DFT results

Ta(CH3C(CH2)(CH3)N)(N(CH3)2)3 adsorbed on Si-terminated TaSi2(10-12) | rev-vdW-DF2 | shortest adsorbate-to-substrate Ta–Si bond distance: 2.78 Å | shortest adsorbate-to-substrate C–Si bond distance: 1.92 Å | shortest adsorbate-to-substrate H–Ta bond distance: 2.24 Å | shortest adsorbate-to-substrate N–Si bond distance: 1.88 Å | d_max(C-C) within the adsorbate: 1.56 Å | largest Ta-N bond length inside the adsorbate: 2.33 Å